Calculated properties

formula; case; theory; mean bond length from Ge to the ligand's alcohol O [Å]; average Ge–O bond distance for coordinated carboxy groups [Å]; ⟨r(Ge–OH2)⟩ [Å]; number of hydrogen bonds accepted from the solute by outer-shell water molecules; number of hydrogen bonds accepted from outer-sphere water molecules
aqueous [Ge(C4H4O6)(H2O)] complex; "trigonal pyramidal, singlet, ligand bound by 1 alcohol O and 1 carboxyl O, protonated at alcohol O and carboxyl O; ligand, in any protonation state: L-tartrate"; B3LYP-D4/C-PCM with 12 explicit outer waters; 1.888; 1.980; 2.082; 3; 5